Computed values

| Crystal | Symmetry | System | Functional | Remark | Result |
|---|---|---|---|---|---|
| Cs2SrZn2Se4 | C2/m | (010) surface, 6.3 Å film | r²SCAN | - | γ_surf 0.50 J m-2 |
| Ga2SiSe(110) | I-42d | slab thickness = 4.0 Å | r²SCAN | - | E_vac − E_VBM 5.47 eV |
| VGa2O4 | Imma | neutral O interstitial, 28-atom cell | r2SCAN+D3(BJ) | - | density of states within about 0.4 eV of the Fermi energy 0.180 states/eV per atom; total spin magnetic moment of the cell 0.000 μ_B; largest single-site spin moment (m_max) 2.175 μ_B |
| Hf4TaSe5Te5 | P3m1 | La dopant on a Hf site (site 4 of 4), sublattice concentration 1/12 | HISS | - | density of states within about 0.4 eV of the Fermi energy 0.187 states/eV per atom |
| Au5Ag intermetallic | P-62m | (10-10)-oriented surface, slab thickness = 17.2 Å | TM | doubtful: it includes the strain energy of another functional's geometry | γ_surf 1.44 J m-2 |
| CrHfCN | Cm | neutral N monovacancy, 32-atom cell, μi = μi(pure element) | r²SCAN | - | ΔEf 2.85 eV |
| Sc5Zn4Al intermetallic | P4/mmm | (101)-oriented surface, slab thickness = 13.0 Å | PBEsol | - | density of states within about 0.2 eV of the Fermi energy 0.981 states/eV per atom |
| Co2PdNi intermetallic | P-6m2 | (11-20)-oriented surface, slab thickness = 7.7 Å | HSE06 | - | theoretical energy band gap 0.00 eV |
| Pb2CGe(11-20) | R3m | slab thickness = 4.0 Å | WC | - | conduction band minimum below the vacuum level 3.88 eV |
| MgLa3Al intermetallic | Cmcm | (001)-oriented surface, slab thickness = 8.2 Å | PET-OMat-S (machine-learned potential) | - | γ_surf 0.66 J m-2 |
| ordered PtSe1.75Te0.25 | P3m1 | As dopant on a Se site (site 1 of 7), sublattice concentration 1/21 | r2SCAN-L | doubtful: it includes the strain energy of another functional's geometry | ΔE_sub 0.27 eV |
| Rh2PdZn3 intermetallic | P4/mmm | neutral Zn monovacancy (8-fold site), 24-atom cell, μi = μi(pure element) | PET-OMat-S (machine-learned potential) | - | ΔEf 2.80 eV |